DFT results

| Formula | Space group | Functional | Result |
|---|---|---|---|
| ScMg₃Ni₄ | P4/mmm, no. 123 | r²SCAN | shear modulus of elasticity 45.6 GPa; E-modulus 118 GPa; Poisson's ratio σ 0.30; mass density 5.13 g/cm³; bulk modulus under hydrostatic loading 97.5 GPa; universal anisotropy index A^U 1.4 |
| Sr₄HgTl₃ | I4/mmm, no. 139 | r²SCAN | Sr-4d N(EF) per eV per Sr atom 0.42; Hg-5d N(EF) per eV per Hg atom 0.018; Tl-6s N(EF) per eV per Tl atom 0.045; Tl-6p N(EF) per eV per Tl atom 0.79 |
| Rb₃IrO₂ | Pnnm, no. 58 | r2SCAN+rVV10 | net magnetic moment μ 0.00 μB per atom |
| Mg₃HfZr₂N₆ | C2/m, no. 12 | r²SCAN | stiffness coefficient c11 305 GPa; stiffness coefficient c12 117 GPa; stiffness coefficient c13 133 GPa; stiffness coefficient c22 456 GPa; stiffness coefficient c23 50.4 GPa; stiffness coefficient c33 385 GPa |
| Ta₃V₈W | P3m1, no. 156 | r²SCAN | reflectance at 450 nm 63 %; reflectance at 550 nm 63 %; reflectance at 633 nm 61 %; reflectance at 650 nm 61 % |
| NiZr₂S₄ | Cm, no. 8 | r²SCAN | Ni–S nearest-neighbor distance 2.19 angstrom; Zr–S nearest-neighbor distance 2.54 angstrom |
| ZrTa2 | Fd-3m | r²SCAN | net magnetic moment μ 0.31 μB per atom |
| MnFe₃S₄ | P-43m, no. 215 | r²SCAN | stiffness coefficient c11 73.6 GPa; stiffness coefficient c12 18.2 GPa; stiffness coefficient c44 18.8 GPa |